Calculated properties

| compound | space group | case | theory | remark | A_iso(⁶⁹Ga) [MHz] | anisotropic part (A∥ − a_iso)/2 of the ⁶⁹Ga hyperfine interaction [MHz] |
|---|---|---|---|---|---|---|
| beta-Ga2O3 | - | Zn substituting for Ga, charge +1, spin 1, on the Ga site with 4 O at a mean 1.84 Å, about Cs symmetry, nucleus: Ga with 4 O at 1.81 to 1.91 Å, 1.91 Å from the atom with the most spin, mean of 2 alike | PBEsol on HSE06 geometries | the isotropic part lacks core polarization | -27.0 | 0.55 |
| GaInO4Zn | P2/m, No. 10 | N substituting for O adjacent to a Zn-site vacancy, Ga and Zn ordered in rows, charge -2, spin 1/2, on the O site with 2 Ga and 2 Zn at a mean 2.03 Å, about Cs symmetry, nucleus: Ga with 4 O at 1.89 to 2.05 Å and 1 N at 1.90 Å, 1.9 Å from the atom with the most spin, mean of 2 alike | PBEsol on HSE06 geometries | the isotropic part lacks core polarization | -128 | 1.62 |
| wurtzite GaN | - | Fe substituting for Ga, charge -1, spin 2, about Cs symmetry, nucleus: Ga with 4 N at 1.90 to 1.96 Å, 3.18 Å from the atom with the most spin, mean of 2 alike | r²SCAN on HSE06 geometries | the isotropic part lacks core polarization; in a test radical the isotropic part was over 25% off the all-electron value | 3.56 | 0.46 |